Simulation summary

[r2SCAN+rVV10] low-cristobalite SiO2(101) (single-silanol coverage: 4.9 nm⁻²), band of the torsion of OH bonded to Hf (one mode per cell) at the reacting site after the step Hf-O-H* + AlMe3 → Hf-O-AlMe2* + CH4 (earlier: HfCl4 binds at O-H and loses Cl as HCl, then H2O replaces the grafted group's Cl with OH, releasing HCl (three times)), 1.6 nm² supercell (remark: the product may have lower forms; less sure, as it couples to atoms that were held): share of the assigned vibration in the band = 75 %